## MgZnO2 (Pna21), (100) surface, 8.5 Å film
MACE-MPA-0 (machine-learned potential) results
surface energy: 1.09 J/m2

## Ga₂Pd₂ScLa (10-10) surface (P-3m1), 7.7 Å thick layer
HSE03+SOC results
remark: doubtful: it includes the strain energy of another functional's geometry
surface energy: 1.32 J/m2